{"compound": "bare W(110)", "system": "reaction Hf(NMe2)4 → Hf(NMe2)3* + NMe2* (Hf(NMe2)4 = tetrakis(dimethylamido)hafnium) at a full inhibitor layer of tris(dimethylamino)(methyl)silane (bound by SiMe(NMe2)3 → SiC5H15N2* + C2H6N*; 1.3 per nm²), 1.48 nm² cell", "method": "r2SCAN+rVV10", "remark": "not checked against measurements; the inhibitors move aside, over an unknown barrier", "saddle-point energy relative to the isolated reactants [eV]": 1.84, "surface reaction barrier starting from the adsorbed state [eV]": 2.77, "increase in TS energy caused by the inhibitor, relative to the uninhibited surface, each at its best site [eV]": 5.42, "reaction energy from the separated reactants to the adsorbed products [eV]": 1.18}